formula & symmetry & case & theory & result \\
\hline
Ti2Cu2Al11Ga & P1 & far pair & r2SCAN & density of states within about 0.4 eV of the Fermi level 0.316 states/eV per atom \\
Ti9NbZn2 & P4/mmm & Hf on the Ti site (site 2 of 4), site fraction 1/18 & PET-OMAD-S (machine-learned potential) & substitution energy 0.22 eV \\
Hf2TiInN & P4/mmm & neutral N vacancy, 30-atom cell, from the pure elements & MACE-MPA-0+D3(BJ) (machine-learned potential) & formation energy 4.30 eV \\
Ti3Sn & Cmcm & - & vdW-DF3-opt2 & density of states within about 0.2 eV of the Fermi level 0.974 states/eV per atom \\